Simulation summary

At the r2SCAN level, Sr2TiGeO6(101) surface (P4/mmm) shows a surface energy per unit area of 1.06 J/m^2.